Computed values

r2SCAN+rVV10 run on barium and niobium co-doped tetragonal-phase HfO2 (P42/nmc), at 6.25% and 12.5% of cation sites, respectively, relaxed lattice parameters and positions (zero stress), one Hf26Nb4Ba2O64 SQS, no configurational averaging (remark: the tetragonal cell is distorted, and is tetragonal only on average) finished: effective coordination number of Nb = 5.2, mean bond length of Nb = 1.960 Å, effective coordination number of Hf = 6.2, mean bond length of Hf = 2.121 Å, effective coordination number of Ba = 7.7, mean bond length of Ba = 2.556 Å